* CoPtPd₂ [Pmm2]: HSEsol net spin moment 0.74 μB per atom
* Mg2VPN4 [Fmm2]: vdW-DF-C09 net spin moment 0.00 μB per atom
* Ba₆Ni₅O₁₅ [R32]: DFT (PBEsol) net spin moment 0.08 μB per atom
* CrRuIrGa [R3m], +2% uniaxial strain along [1-100]: DFT (PBEsol) net spin moment 0.00 μB per atom
* VMn₂Sn [P4/mmm]: TM (remark: doubtful) net spin moment 0.71 μB per atom
* 2H-VS2 [P63/mmc]: DFT-LDA net spin moment 0.01 μB per atom
* MnFeIr₂Co₂In₂ [I222]: vdW-DF2 net spin moment 1.13 μB per atom
* LaRh₂O₆ [P3̄1m], biaxial ε∥ = -1.2%, (101̄0) plane: r2SCAN meta-GGA net spin moment 0.33 μB per atom
* AuCu3-type uranium trialuminide, uniaxial strain ε = +0.75% along [001]: HSE06 hybrid DFT (remark: not the ground state) net spin moment 0.70 μB per atom
* ordered Ta₀.₅Nb₀.₅Co₂ [P6̄m2]: HSE06 hybrid DFT net spin moment 1.53 μB per atom
* Co₃Pd₂Ge₃ [P3m1]: DFT (PBEsol) net spin moment 0.26 μB per atom
* LaFeAl₂O₆ [P4/mmm]: DFT (PBEsol) (remark: not the ground state) net spin moment 0.50 μB per atom